Computed values

[r²SCAN with HSE06 band edges] tetragonal MgHfN2 in I41/amd, No. 141, Li_Mg: E(-/0) - E_VBM = 0.01 eV, E_CBM - E(-/0) = 1.78 eV
[HSE06] monoclinic ZrO2 in P21/c, interstitial H: E(-/+) - E_VBM = 4.02 eV, E_CBM - E(-/+) = 1.23 eV
[DD-RSH-CAM] tetragonal Zr3TiO8 in I-42m, No. 121, V_O, site 8i at 0.21 0.21 0.16 (remark: further charges may be stable): E(0/2+) - E_VBM = 4.66 eV, E_CBM - E(0/2+) = 1.47 eV
[HSE06] monoclinic La2SiO5 in P21/c, No. 14, As_Si: E(-/+) - E_VBM = 3.57 eV, E_CBM - E(-/+) = 2.66 eV, E(3-/-) - E_VBM = 4.90 eV, E_CBM - E(3-/-) = 1.34 eV
[HSE06] cubic DyPtSb in F-43m, No. 216, Ge_Sb (remark: 4f levels left out): E(-/0) - E_VBM = 0.01 eV, E_CBM - E(-/0) = 0.76 eV
[r²SCAN+rVV10 with HSE06 band edges] h-BN in P63/mmc, No. 194, Be_B (remark: further charges may be stable): E(-/0) - E_VBM = 1.25 eV, E_CBM - E(-/0) = 4.27 eV [measured: BN (zinc blende, F-43m): defect level above the valence band = 0.3 eV (for Be, acceptor, activation energy, electrical measurements)]
[r²SCAN with HSE06 band edges] monoclinic ScAl7N8 in Cm, No. 8, C_N, site 4b at 0.03 0.26 0.18 (remark: further charges may be stable): E(+/3+) - E_VBM = 0.82 eV, E_CBM - E(+/3+) = 4.52 eV, E(0/+) - E_VBM = 0.84 eV, E_CBM - E(0/+) = 4.51 eV, E(-/0) - E_VBM = 2.62 eV, E_CBM - E(-/0) = 2.72 eV
[HSE06] GaAlO3 in Pna21, interstitial O (remark: further charges may be stable): E(2-/0) - E_VBM = 3.52 eV, E_CBM - E(2-/0) = 1.77 eV
[r²SCAN+rVV10 with HSE06 band edges] orthorhombic BaY2Te4 in Pnma, No. 62, I_Te, site 4c at 0.37 0.25 0.53: E(0/+) - E_VBM = 1.38 eV, E_CBM - E(0/+) = 0.03 eV
[PBE0] monoclinic HfZrO4 in Pc, No. 7, V_Zr, an ordered alloy (remark: v_Zr(0) can rearrange into a lower defect; the host may rearrange around v_Zr(0); the host may rearrange around v_Zr(-1); v_Zr can rearrange into a lower defect): E(-/0) - E_VBM = 1.92 eV
[r²SCAN+rVV10 with HSE06 band edges] triclinic Tl2SiS3 in P-1, No. 2, N_S, site 2i at 0.48 0.75 1.0 (remark: further charges may be stable): E(-/0) - E_VBM = 0.47 eV, E_CBM - E(-/0) = 2.17 eV
[r²SCAN+rVV10 with HSE06 band edges] hexagonal CdS in P63mc, No. 186, Cd_S, site 2b at 1/3 2/3 0.29 (remark: further charges may be stable): E(0/2+) - E_VBM = 1.66 eV, E_CBM - E(0/2+) = 0.51 eV
[HSE06] 4H-SiC, (As_Si + O_i) complex: E(-/+) - E_VBM = 2.17 eV, E_CBM - E(-/+) = 0.97 eV
[HSE06] tetragonal CuGa2AsTe2 in I-4m2, No. 119, Mg_Cu: E(0/+) - E_VBM = 0.94 eV, E_CBM - E(0/+) = 0.00 eV
[HSE06] triclinic Au(SeO3)Cl in P-1, No. 2, Au_i (remark: further charges may be stable): E(+/2+) - E_VBM = 0.05 eV, E_CBM - E(+/2+) = 2.71 eV, E(0/+) - E_VBM = 2.13 eV, E_CBM - E(0/+) = 0.63 eV
[r²SCAN with HSE06 band edges] monoclinic AgAlSeS in Cc, No. 9, N_S (remark: further charges may be stable): E(-/0) - E_VBM = 0.70 eV, E_CBM - E(-/0) = 1.98 eV